DFT results

Crystal; Space group; Case; Theory; Result
HgAl2Po4; I-4; -; HSE06; calculated smallest direct gap 0.867 eV
C16H24B2P2; P-1; -; GLLB-SC; calculated smallest direct gap 5.995 eV
Ga4AlInN6; Cmmm; uniaxial [001] strain of -0.8%; HSE06; "calculated smallest direct gap 2.644 eV; energy relative to the unstrained cell 0.553 meV/atom; uniaxial stress, positive in tension -2.087 GPa"
C10H5ClF2As2OS; P-1; -; HSE06+D3(BJ); calculated smallest direct gap 2.712 eV
LiO2Br; P4_2/ncm; -; HSE06+D3(BJ); calculated smallest direct gap 2.928 eV
Al4ZrGeS10; Amm2; +1% biaxial strain in the (100) plane, other dimensions held; HSE06; calculated smallest direct gap 1.608 eV
SrB2S4; Cccm; -; BEEF-vdW; calculated smallest direct gap 2.617 eV
MgZn3Hg2Te6; C2; +1.6% biaxial strain in the (001) plane, other dimensions held; HSE06; "calculated smallest direct gap 1.315 eV; energy relative to the unstrained cell 4.366 meV/atom; mean in-plane stress, positive in tension 1.404 GPa"
CSe2; Pbcn; -; DD-r²SCANH; calculated smallest direct gap 4.259 eV
Mg2CdBN3; P63/mmc; -; B1WC; calculated smallest direct gap 0.787 eV
NaCdI3; R-3; (0001) biaxial strain, ε = -1%; HSE06; calculated smallest direct gap 3.421 eV
MgHg5Te6; P3m1; +1.5% uniaxial strain along [11-20]; HSE06; calculated smallest direct gap 0.203 eV